First-principles data

tetragonal Ac5OsS4(001) surface in I4/m / RPBE / nitrogen adsorption energy calculated with the RPBE functional: -0.87 eV
tetragonal Ti9Si12Se2S in I-4m2 / r2SCAN meta-GGA / degree of elongation of the equilibrium particle shape: 1 / Wulff shape flatness: 8.74 / Wulff area ratio A_{hkl}/A_total for the dominant form: 81 % / mean surface energy of the equilibrium morphology: 0.43 J m-2 / ECS sphericity: 0.47
Hf2Zr2TiC3N2 in Cm / r2SCAN meta-GGA / magnetization M: 0.00 Bohr magnetons per atom
rhombohedral Mg2GaSbO6 in R3 / r²SCAN+rVV10 / cell volume per atom: 10.4 Å³ per atom
triclinic Sr3Ca2V3O13 in P-1 / r²SCAN+U / E_f: -3.00 eV per atom
trigonal Li3Ag15IBr17 in P31m / r²SCAN+D4 / E_f: -0.58 eV per atom
orthorhombic Nd2ThAs3 in Immm / r²SCAN+rVV10 (remark: 4f moments left out) / magnetization M: 0.00 Bohr magnetons per atom
monoclinic ordered CsSe0.5S0.5 in P2_1/c / r²SCAN+rVV10 / shear modulus of elasticity: 6 GPa / tensile modulus: 15 GPa
tetragonal Cd2Be5Te7(101) surface in I-4m2 / r²SCAN+rVV10 (remark: perhaps lowered by a distortion) / specific surface energy: 0.51 J m-2
GdCuCd7Zn7Te8Se8 in Cm / r²SCAN+rVV10 / computed band gap: 1.13 eV
rhombohedral Ca4HfO6(01-12) surface in R-3c / r2SCAN meta-GGA / specific surface energy: 1.08 J m-2
tetragonal Zr3Pt2CuIn2Sb(116) surface in I-4m2 / r2SCAN meta-GGA / specific surface energy: 1.79 J m-2
orthorhombic SrLaAlTaO5N in Imm2 / r2SCAN meta-GGA / cell volume per atom: 12.1 Å³ per atom
monoclinic Mg7Mn8Sc4O21 in C2/m / HSE06 hybrid DFT / computed lowest direct bandgap: 3.67 eV / mass density: 4.34 g/cm^3 / decomposition energy ΔE_d (compound minus competing phases): 62 meV/atom
hexagonal ScTiSi in P-62m / r2SCAN meta-GGA / maximum atomic magnetic moment μ_max: 0.48 Bohr magnetons / volume magnetization μ_0M: 0.23 T / absolute spin polarisation at the Fermi level: 37 % / energy gain of the FM state over the most stable alternative spin configuration: 5 meV per magnetic atom
tetragonal Ir2HfIn(110) surface in I4/mmm / r2SCAN meta-GGA / specific surface energy: 2.21 J m-2